DFT results

compound, symmetry, theory, "Fermi-level limit for hole doping, measured upward from the top of the valence band [eV]", n-type doping limit below the conduction band minimum [eV]
LiSbSr, #62, "the study of doping limits (r2SCAN, against HSE06's band edges)", -0.93, -0.38